## inward diffusion of O at the Si-terminated MnP-type RhSi(011) surface, axes b < a < c, 1.3 O atoms/nm², from its most stable site up to 2.15 Å deep to that 2.15 to 4.3 Å deep
RPBE + harmonic transition-state theory on rescaled rev-vdW-DF2 geometries and vibrations results
remark: not checked against measurements
log₁₀(k/s⁻¹) at 200 °C: 9.3
log₁₀(k/s⁻¹) at 300 °C: 10.0
log₁₀(k/s⁻¹) at 400 °C: 10.4

## gas-phase reaction SiH3OH → SiH2O + H2
transition-state theory on PBE0-D3(BJ) with Lindemann falloff results
remark: the same calculation in ωB97M-V missed its lab check on main-group rates
lg(k/s⁻¹) at 300 °C in 100 Pa of N₂: -11.6

## hydrogenated amorphous silicon carbonitride (SiCN:H) with 39% H (modelled as Si36N22C28H54), reaction Si-N + CH3OH → Si-OCH3 + H-N of one molecule with one Si-N bond, at one 1.77 Å bond picked for a low transition state, with the attacked Si bonded to 2 N and 2 C, and the leaving N to 1 H and 2 Si at angles of 116° and 118° to the bond
transition-state theory on r2SCAN+rVV10 results
remark: not checked against measurements; the glass is a bond-switching model; may be several orders of magnitude too high; the attacked bond doesn't fully break; no tunnelling or back reaction
log10 of the first-order rate constant in s⁻¹ at 25 °C for a molecule adjacent to the bond: -2.7
common logarithm of the rate per bond in s⁻¹ at sorption equilibrium with 1 bar of gas at 25 °C: -2.7

## inward migration of C at the Mo₃Si(110) surface with Si termination, 1.5 C atoms/nm², from the lowest-energy site within 2.15 Å below the surface to the lowest-energy site at a depth of 2.15–4.3 Å
r2SCAN+rVV10 + harmonic transition-state theory on rescaled rev-vdW-DF2 geometries and vibrations results
remark: not checked against measurements
log₁₀(k/s⁻¹) at 200 °C: -5.7
log₁₀(k/s⁻¹) at 300 °C: -2.5
log₁₀(k/s⁻¹) at 400 °C: -0.2

## gas-phase reaction cyclo[CH(SiCl3)CHCHCHCH] → cyclo[C(SiCl2)CHCHCHCH] + HCl
transition-state theory on r2SCAN-D4//PBE0-D3(BJ) with Lindemann falloff results
remark: the same calculation in ωB97M-V missed its lab check on main-group rates; the saddle lies below the separated products
lg(k/s⁻¹) at 300 °C in 100 Pa of N₂: -11.4

## outward diffusion of O at the Al/Rh-terminated RhAl(110) surface, the most weakly bound atom of an adsorbed layer of 5.3 O atoms/nm² (4 per cell), with the others left on the surface, from its most stable site up to 2.15 Å deep to that on the surface
r2SCAN+rVV10 + harmonic transition-state theory on rescaled rev-vdW-DF2 geometries and vibrations results
remark: not checked against measurements
log₁₀(k/s⁻¹) at 200 °C: 10.8
log₁₀(k/s⁻¹) at 300 °C: 11.2
log₁₀(k/s⁻¹) at 400 °C: 11.5

## O diffusion into the Al/Sc-terminated Al₃Sc(111) surface, 4.6 O/nm² adlayer (4/cell), weakest-bound atom, subsurface ≤ 2.15 Å deep → 2.15–4.3 Å deep, most stable site of each range, rest on the surface
rev-vdW-DF2 + harmonic transition-state theory results
remark: not checked against measurements; a lower route may have been missed
log₁₀(k/s⁻¹) at 200 °C: 1.3
log₁₀(k/s⁻¹) at 300 °C: 3.3
log₁₀(k/s⁻¹) at 400 °C: 4.8

## outdiffusion of hydrogen at the Al₃Ta(110) surface with Al termination, θ_H = 1.4 atoms/nm², lowest minimum 2.15–4.3 Å deep → lowest subsurface minimum ≤ 2.15 Å deep, tunneling excluded
BEEF-vdW + harmonic transition-state theory on rescaled rev-vdW-DF2 geometries and vibrations results
remark: not checked against measurements
log₁₀(k/s⁻¹) at 200 °C: 9.2
log₁₀(k/s⁻¹) at 300 °C: 9.9
log₁₀(k/s⁻¹) at 400 °C: 10.3

## amorphous SiBCN with 8 at.% H (Si₂₈B₂₄N₅₄C₈H₁₀ model), reaction B-N + H2O → B-OH + H-N of one molecule with one B-N bond, representative scissile bond of 1.43 Å, attacked B center 3-fold coordinated by N, departing N 3-fold by B, angled 111° and 123° from that bond
transition-state theory on r2SCAN+rVV10 results
remark: not checked against measurements; the glass is a bond-switching model; this glass's gap and easiest reactions may be those of defects; the attacked bond doesn't fully break; no tunnelling or back reaction
log10 of the first-order rate constant in s⁻¹ at 400 °C for a molecule adjacent to the bond: -0.2
common logarithm of the rate per bond in s⁻¹ at sorption equilibrium with 1 bar of gas at 400 °C: -2.0
log10 of the first-order rate constant in s⁻¹ at 900 °C for a molecule adjacent to the bond: 4.7
common logarithm of the rate per bond in s⁻¹ at sorption equilibrium with 1 bar of gas at 900 °C: 1.0

## gas-phase reaction Ti(N(CH3)2)3Cp → Ti(CH3NCH2)(N(CH3)2)Cp + HN(CH3)2
transition-state theory on ωB97M-V//PBE0-D3(BJ) with Lindemann falloff results
remark: this method missed its lab check on main-group rates; the saddle lies below the separated products
lg(k/s⁻¹) at 300 °C in 100 Pa of N₂: 0.9

## inward diffusion of H at the Al-terminated RuAl(100) surface, 1.4 H atoms/nm², from its most stable site on the surface to that up to 2.15 Å deep, no tunneling
r2SCAN+rVV10 + harmonic transition-state theory on rescaled rev-vdW-DF2 geometries and vibrations results
remark: not checked against measurements
log₁₀(k/s⁻¹) at 200 °C: -0.7
log₁₀(k/s⁻¹) at 300 °C: 1.7
log₁₀(k/s⁻¹) at 400 °C: 3.4

## outward migration of carbon at the Al/Ni-terminated (110) surface of NiAl, 1.4 at./nm² of C, subsurface-to-surface migration between the most stable sites, starting depth up to 2.15 Å
BEEF-vdW + harmonic transition-state theory on rescaled rev-vdW-DF2 geometries and vibrations results
remark: not checked against measurements
log₁₀(k/s⁻¹) at 200 °C: 12.7
log₁₀(k/s⁻¹) at 300 °C: 12.8
log₁₀(k/s⁻¹) at 400 °C: 12.8

## outward hopping of atomic H at the Mo(110) facet, the most weakly bound atom of an adsorbed layer of 14.3 H atoms/nm² (8 per cell), with the others left on the surface, from its most stable site 2.15 to 4.3 Å deep to that up to 2.15 Å deep, no tunneling
BEEF-vdW + harmonic transition-state theory on rescaled rev-vdW-DF2 geometries and vibrations results
remark: not checked against measurements
log₁₀(k/s⁻¹) at 200 °C: 10.5
log₁₀(k/s⁻¹) at 300 °C: 11.0
log₁₀(k/s⁻¹) at 400 °C: 11.3

## amorphous SiO2 with one OH group to six Si (modelled as Si36O75H6), reaction Si-OH + HF → Si-F + H2O of one molecule with one Si-OH bond, at one 1.61 Å bond picked as typical, with the attacked Si bonded to 4 O, and the leaving O to 1 H and 1 Si at an angle of 119° to the bond
transition-state theory on r2SCAN+rVV10 results
remark: not checked against measurements; the glass is a bond-switching model; may be several orders of magnitude too high; a higher saddle may lie on the way; no tunnelling or back reaction
log10 of the first-order rate constant in s⁻¹ at 25 °C for a molecule adjacent to the bond: -5.4
common logarithm of the rate per bond in s⁻¹ at sorption equilibrium with 1 bar of gas at 25 °C: -5.8

## outward hopping of atomic N at the W(110) facet, least tightly bound of 3 adsorbed N per cell (5.3 per nm²), returning to its most stable surface site from its most stable site up to 2.15 Å below, with the others kept on the surface
BEEF-vdW + harmonic transition-state theory on rescaled rev-vdW-DF2 geometries and vibrations results
remark: not checked against measurements
log₁₀(k/s⁻¹) at 200 °C: 4.6
log₁₀(k/s⁻¹) at 300 °C: 6.1
log₁₀(k/s⁻¹) at 400 °C: 7.1

## gas-phase reaction Si(CH3)3(N(CH3)2) → SiH(CH3)3 + CH3NCH2
transition-state theory on ωB97M-V//PBE0-D3(BJ) with Lindemann falloff results
remark: this method missed its lab check on main-group rates
lg(k/s⁻¹) at 300 °C in 100 Pa of N₂: -18.2